compound, space group, case, method, remark, photon energy at which absorption reaches 1 per μm [eV]
trigonal rubidium hexafluorogermanate, -, "gap: own, wavelength: 589, thickness: 500", "r²SCAN with independent particles and r²SCAN's gap, where absorption reaches 1 per μm", -, 7.59
chalcopyrite BeSnAs2, -, "gap: HSE06, wavelength: 1550, thickness: 500", "r²SCAN with independent particles and HSE06's gap, where absorption reaches 1 per μm", "by direct transitions alone, 0.48 eV above the indirect gap", 1.81
potassium hexafluorocobaltate(III) (K3CoF6), Fm-3m, "gap: own, wavelength: 589, thickness: 500", "r²SCAN with independent particles and r²SCAN's gap, where absorption reaches 1 per μm", -, 5.57